## 180° domain wall on the (31$\bar{4}$0) plane in wurtzite AlP, IDB* inversion domain boundary, kinks every 3½ unit cells, wall step by motion of these kinks
r²SCAN+rVV10 results
remark: not checked against measurements
domain-wall energy: 238.9 mJ/m²
Peierls energy barrier for one-step translation of the whole domain wall: 120.9 mJ/m²
critical field for barrierless motion of the entire domain wall at 0 K: 32 MV/cm
polarisation change across the domain wall: 184.6 μC/cm2

## 180° domain wall on (010) in polar orthorhombic (Pca21) HfO$_2$, same tetragonal pattern in both domains, half-unit-cell polar-layer offset, 0% strain along a and -3% along b, both perpendicular to the polarization
r2SCAN results
remark: not checked against measurements
domain-wall energy: 470.7 mJ/m²
barrier for the whole wall to move one step, with oxygen staying in its cation tetrahedron: 62.0 mJ/m²
polarisation jump ΔP across the wall, oxygen not leaving its cation tetrahedron: 114.9 μC/cm2

## 180° (100) domain wall of tetragonal PbTiO$_3$, both lattice directions normal to the polar axis strained by +1%
HSE06 on r²SCAN+rVV10 geometries results
remark: not checked against measurements
domain-wall energy: 188.4 mJ/m²

## 90° head-to-tail DW on (101) in o-ZrO$_2$ (Pca2_1), a twin that exchanges a and c, by the operation (c,b,a)
r²SCAN+rVV10 results
remark: not checked against measurements
domain-wall energy: 383.6 mJ/m²
barrier for the whole wall to move one step, with oxygen staying in its cation tetrahedron: 141.0 mJ/m²
electric field at which the rigid-wall migration barrier vanishes at 0 K, with oxygen staying inside its cation tetrahedron: 11 MV/cm
polarisation jump ΔP across the wall, oxygen not leaving its cation tetrahedron: 74.6 μC/cm2
normal expansion at the domain wall, δ$_⊥$: -3 pm